[a mean-field microkinetic model on rev-vdW-DF2 (worse than guessing on published processes)] thermal ALD of NiSi₂ on Si-terminated NiSi₂(111) using Ni(acac)2 followed by Si₃H₈, doses: 10 Pa for 2 s then 100 Pa for 10 s, with 5 s purges, acac: acetylacetonate (remark: this model missed its lab check; the model has no sink for the precursor's carbon, so any that stays limits growth; saturation is unsure, as dense layers rebuild the surface; no growth of NiSi2, with solid SiO2 favoured; that may be false, as this functional puts deposition too far uphill): net growth per cycle (GPC) of Ni at 200 °C = 0.00 atoms/nm², net growth per cycle (GPC) of Si at 200 °C = 0.00 atoms/nm², net growth per cycle (GPC) of Ni at 300 °C = 0.00 atoms/nm², net growth per cycle (GPC) of Si at 300 °C = 0.00 atoms/nm², net growth per cycle (GPC) of Ni at 400 °C = 0.00 atoms/nm², net growth per cycle (GPC) of Si at 400 °C = 0.00 atoms/nm²
[a mean-field microkinetic model on RPBE//rev-vdW-DF2 (worse than guessing on published processes)] thermal ALD of Ni2Si on Ni-terminated δ-Ni2Si(100) (axes b < a < c) from Ni(EtCp)2, then SiH3Cl, doses: 10 Pa for 2 s then 100 Pa for 10 s, with 5 s purges (remark: this model missed its lab check; growth from the precursor alone may be false; the model has no sink for the precursor's carbon, so any that stays limits growth; some by-products' volatility is assumed; saturation is unsure, as dense layers rebuild the surface; no growth of Ni2Si; that may be false, as this functional puts deposition too far uphill): net growth per cycle (GPC) of Ni at 100 °C = 0.00 atoms/nm², net growth per cycle (GPC) of Si at 100 °C = 0.00 atoms/nm², net growth per cycle (GPC) of Ni at 200 °C = 0.00 atoms/nm², net growth per cycle (GPC) of Si at 200 °C = 0.00 atoms/nm², net growth per cycle (GPC) of Ni at 300 °C = 0.00 atoms/nm², net growth per cycle (GPC) of Si at 300 °C = 0.00 atoms/nm²
[a mean-field microkinetic model on rev-vdW-DF2 (worse than guessing on published processes)] thermal ALD of NiSi on Ni/Si-terminated NiSi(111) using NiCl₂(tmeda) followed by SiH₃Cl, doses: 10 Pa for 2 s then 100 Pa for 10 s, with 5 s purges, tmeda: tetramethylethylenediamine (remark: this model missed its lab check; growth from the precursor alone may be false; the model has no sink for the precursor's carbon, so any that stays limits growth; some by-products' volatility is assumed; self-limited growth; the amount may depend on the film's assumed reach): net growth per cycle (GPC) of Ni at 300 °C = 7.2 atoms/nm², net growth per cycle (GPC) of Si at 300 °C = 6.8 atoms/nm², net growth per cycle (GPC) of Ni at 400 °C = 11 atoms/nm², net growth per cycle (GPC) of Si at 400 °C = 15 atoms/nm²